r2SCAN+rVV10 predicts that the etch step *GaCl2 + HCl(g) → *GaCl2-Cl + H (on 1 N), where Cl is shared with Ga and Ga (HCl splitting its H-Cl bond) on Cl-covered GaN(0001) having three Cl atoms for each four uppermost Ga (surface unit cell of 1.05 nm²) (remark: the polar slab has an unscreened field; the saddle covers only a later part of the step) has a zero-point correction to the activation barrier (from the adsorbed state) of -0.05 eV and a zero-point correction to the transition-state energy (relative to the separated reactants) of -0.01 eV.
rev-vdW-DF2 predicts that the decomposition of chemisorbed or physisorbed SiFI to surface-bound SiI and F on Co/Si-terminated CoSi2(110) (remark: not checked against measurements) has a reaction energy (each species adsorbed separately) of -0.10 eV.
PBEsol ΔSCF on r2SCAN+rVV10 geometries predicts that a C atom (in C5H7O2; bonded to 3 H and C; one of 2 alike) of reacted acetylacetone (enol) (split into C5H7O2 (on C) and H (on C)) on bare diamond(100), with symmetric dimers (2×1) (coverage 0.99 per nm²) (remark: other products may be lower) has a core-level C 1s binding energy (from the vacuum level of the adsorbate-free surface, calibrated to one measured line) of 290.09 eV and a core-level C 1s binding-energy shift (relative to the substrate's own line) of -0.97 eV.
r2SCAN predicts that an In atom (bonded to 5 O; 3.91 Å from the defect) at interstitial H (charge +1; as a hydroxyl; nearest metals Ga at 2.3 Å, Ga at 2.4 Å, Ga at 2.7 Å, Ga at 2.8 Å and In at 2.9 Å) in amorphous In-Ga mixed oxide with a molar In-to-Ga ratio of 1:1 (remark: such values missed their lab check, which had only other elements; a learned potential made the glass) has a quadrupole coupling C_Q of ¹¹⁵In of 131 MHz and a field-gradient asymmetry η of 0.61.